First-principles data

TiSi5C6 [P3m1] by ωB97X => computed smallest valence-to-conduction band gap at the same k-point 6.445 eV
Al4NP2As [P-4m2], lattice fixed to that of Ga4NP2As by SCAN0 => computed smallest valence-to-conduction band gap at the same k-point 2.486 eV
CdHgSe2 [Cm], under biaxial strain of -0.75% in the (001) plane by B3PW91 => computed smallest valence-to-conduction band gap at the same k-point 0.907 eV
TeSe2 [R-3m], under biaxial strain of +2% in the (0001) plane by revM06 (remark: doubtful) => computed smallest valence-to-conduction band gap at the same k-point 1.196 eV